Calculated properties

At the isotropic Eliashberg theory in r2SCAN level, the Mg-Al compound MgAl3 in P3m1 shows a superconducting temperature by isotropic Eliashberg theory in r2SCAN, with any correction for spin-orbit coupling of 1.3 K.
At the HSE06 level, rubidium cadmium aluminum telluride (RbCdAlTe3) in C2/c shows a net moment of 0.0 μB/atom.
At the r²SCAN level, strontium aluminum niobate (Sr2AlNbO6) in Fm-3m (temperature: 300) shows a lattice thermal conductivity in its best direction at 300 K by the Boltzmann equation in r2SCAN of 8.83 W/(m K), a mean lattice thermal conductivity with one isotope of each element at 300 K by the Boltzmann equation in r2SCAN of 8.84 W/(m K), a share of the heat-carrying phonons' scattering that is by four-phonon collisions at 300 K by the Boltzmann equation in r2SCAN of 17.9 %, a free path beyond which half of the heat is carried at 300 K by the Boltzmann equation in r2SCAN of 6.4 nm, a lattice thermal conductivity along a at 300 K by the Boltzmann equation in r2SCAN of 8.83 W/(m K) and a lattice thermal conductivity along b at 300 K by the Boltzmann equation in r2SCAN of 8.83 W/(m K).
According to r²SCAN, Ba1 Mn2 O1 Te2 in Imm2 has a density of 5.11 g/cm³, an energy above competing phases of -2 meV/atom and a cohesive energy of 4.19 eV/atom.
According to r2SCAN+rVV10, Cs3BiSe3 in P213 has a shear modulus of 6 GPa and a Young's modulus of 15 GPa.
According to r²SCAN, the (130) surface of zinc titanium nitride (ZnTi6N4) in Cmcm has a work function of 3.5 eV.
According to r²SCAN, BaCa4Ge2N6 in C2/m has an energy of formation of -0.9 eV/atom.
At the the Bethe-Salpeter equation (on r2SCAN's bands, from G0W0's gap) level, O8 Se1 Te3 in P-1 shows a calculated photon energy of the first bright exciton (counted from G0W0's gap) of 4.14 eV.
According to r2SCAN+rVV10, neodymium bismuth oxide (Nd10Bi5O11) in I4/m has a spin polarisation of the current, negative for the minority spin of 42 %, a root-mean-square Fermi velocity of 3.52 10⁵ m/s, a lowest plasma frequency of any direction of 0.15 eV, a resistivity times mean free path of 63.5 10⁻¹⁶ Ω m², a resistivity times mean free path, along the best axis of 42.5 10⁻¹⁶ Ω m² and a highest plasma frequency of any direction of 2.13 eV.
According to HSE06, lithium gallate (LiGaO2) in I-42d has a net moment of 0.0 μB/atom.
According to r2SCAN+U, samarium manganese oxide (Sm2Mn2O7) in Fd-3m (remark: 4f moments left out) has a net moment of 0.5 μB/atom.
At the r²SCAN level, ordered Ba0.25Sr0.75MnO3 in R-3m shows a shear modulus of 125 GPa and a Young's modulus of 306 GPa.